Calculated properties

r²SCAN+rVV10 run on free-standing (101) slab of polar orthorhombic (Pca21) Hf0.5Zr0.5O2 with 8 cation layers, polar axis c, Hf and Zr in alternate planes, with 3 × (O added as a peroxide) on each face per 37 Å² cell (remark: not checked against measurements) finished: avg. cation Bader charge, cation layer no. 7 from positive polar face = 2.65 e, avg. cation Bader charge, cation layer no. 8 from positive polar face = 2.63 e